First-principles data

Calculations on the [Bi(C₃H₄N₂)(OH)(H₂O)₅]²⁺ complex in water (distorted pentagonal bipyramidal, singlet, ligand bound by 1 ring N, protonated at ring N; ligand, in any protonation state: imidazole) with ωB97M-V/SMD//B3LYP-D4 with no outer waters yield a WBI(Bi–N_ring) of 0.42, a WBI(Bi–OH) of 0.69, a lowest Wiberg index between bismuth and an aqua ligand of 0.10 and a largest Bi–water Wiberg bond order of 0.23.